With rev-vdW-DF2, we obtain for Al(dmap)Cl2 adsorbed on Al-terminated Ni2Al3(10-11) (dmap: 1-dimethylamino-2-propoxide) an intramolecular Al–N bond length of the adsorbed species of 2.14 Å, a largest C-N bond length inside the adsorbate of 1.49 Å and a largest Al-Cl bond length inside the adsorbate of 2.59 Å.
With rev-vdW-DF2, we obtain for Al(N(CH3)2)(EtCp) adsorbed on Al/Ru-terminated RuAl(110) (remark: an adsorbate's ring lies on the surface, and has nearly left its metal; some starts fell apart, so it may be short-lived) an intramolecular Al–N bond length of the adsorbed species of 1.90 Å and an intramolecular C–N bond length of the adsorbed species of 1.47 Å.